Simulation summary

Task: estimate the r2SCAN+rVV10 result for a shorted capacitor of wurtzite Al0.67Sc0.33N (0001) between Pt(111) electrodes (8 cation planes thick, ordered alloy with zigzag chains of the rarer cation, fcc Pt strained to fit the film, abrupt single-domain model, with Ga in place of all the outermost cations at its top interface, polarized toward the top interface) (remark: not checked against measurements).
Answer: electric field in the film perpendicular to the interfaces (positive in the polarisation direction) 2.8 MV/cm